DFT results

When monoclinic K2CaPbF6 (P2_1/c, monoclinic) is calculated with r2SCAN, the nearest-neighbour bond length d(Ca–F) is 2.25 Å, the nearest-neighbour bond length d(Pb–F) is 2.43 Å and the nearest-neighbour bond length d(K–F) is 2.64 Å.
When monoclinic Tl3MnHf2Se6 (C2/m, monoclinic) is calculated with r²SCAN+rVV10, the nearest-neighbour bond length d(Hf–Se) is 2.67 Å, the nearest-neighbour bond length d(Mn–Se) is 2.69 Å and the nearest-neighbour bond length d(Tl–Se) is 3.37 Å.
We ran r²SCAN+rVV10 on cubic SrPd4Sb12 (Im-3, cubic) and found that its nearest-neighbour bond length d(Pd–Sb) is 2.71 Å and its nearest-neighbour bond length d(Sr–Sb) is 3.61 Å.
We ran r²SCAN+rVV10 on cubic Y2CuTe4 (Fd-3m, cubic) and found that its nearest-neighbour bond length d(Cu–Te) is 2.58 Å and its nearest-neighbour bond length d(Y–Te) is 3.06 Å.
We ran r²SCAN+U on orthorhombic UMoO4 (Cmmm, orthorhombic) and found that its nearest-neighbour bond length d(Mo–O) is 2.11 Å and its nearest-neighbour bond length d(U–O) is 2.11 Å.
We ran r2SCAN on monoclinic SrZnTi2O6 (C2/c, monoclinic) and found that its nearest-neighbour bond length d(Ti–O) is 1.78 Å, its nearest-neighbour bond length d(Zn–O) is 1.92 Å and its nearest-neighbour bond length d(Sr–O) is 2.51 Å.
When rhombohedral Rb4HgCl6 (R-3c, rhombohedral) is calculated with r²SCAN+rVV10, the nearest-neighbour bond length d(Hg–Cl) is 2.70 Å and the nearest-neighbour bond length d(Rb–Cl) is 3.20 Å.
When Zr4Ru5Ga (P4/mmm) is calculated with r2SCAN, the nearest-neighbour bond length d(Ru–Ga) is 2.69 Å and the nearest-neighbour bond length d(Zr–Ru) is 2.76 Å.
When tetragonal SrPt2GaAl (I-4m2, tetragonal) is calculated with r2SCAN, the nearest-neighbour bond length d(Pt–Al) is 2.53 Å, the nearest-neighbour bond length d(Pt–Ga) is 2.53 Å and the nearest-neighbour bond length d(Sr–Pt) is 3.30 Å.
We ran r²SCAN+rVV10 on C4H4O2 (P21) and found that its nearest-neighbour bond length d(H–O) is 1.01 Å, its nearest-neighbour bond length d(C–H) is 1.09 Å, its distance between nearest carbon atoms is 1.21 Å and its nearest-neighbour bond length d(C–O) is 1.23 Å.
We ran r2SCAN on orthorhombic Ca2Mg3Zn4 (Cmce, orthorhombic) and found that its nearest-neighbour bond length d(Mg–Zn) is 2.74 Å and its nearest-neighbour bond length d(Ca–Zn) is 3.02 Å.
When monoclinic HfPd8In2 (C2/m, monoclinic) is calculated with r2SCAN, the nearest-neighbour bond length d(Pd–In) is 2.71 Å, the nearest-neighbour bond length d(Hf–Pd) is 2.75 Å and the distance between nearest palladium atoms is 2.76 Å.